Calculated properties

Te-I, substitutional iodine (I_Te), +1.2% biaxial strain in the (0001) plane, 1/27 doping
functional: PET-OMat-S (machine-learned potential)
remark: doubtful: it includes the strain energy of another functional's geometry
substitution energy: 0.10 eV

Mo2Nb (0001) surface (P-3m1), d_slab = 14.0 Å
functional: revPBE
remark: doubtful: it includes the strain energy of another functional's geometry
surface energy: 2.96 J/m²

Ge2Sn3 (C2/m), neutral Sn vacancy (next to 4 Sn), 30-atom cell, Sn-rich
functional: DFT (PBE)
defect formation energy: 1.23 eV

cubic AlP (110) surface, d_slab = 9.7 Å
functional: r2SCAN meta-GGA
theoretical band gap: 1.31 eV
experiment: bulk AlP (zinc blende, F-43m): band gap 2.43 eV (298 K)